zincblende cadmium(II) selenide by BLYP -> calculated E_g^dir 0.28 eV; vs expt.: band gap 1.7 eV (zincblende, 300 K)
V5Ge3 in I4/mcm by revPBE+D3 -> ΔE_f -0.46 eV/atom; vs expt.: formation enthalpy -331.8 kJ/mol (tetragonal, 298 K)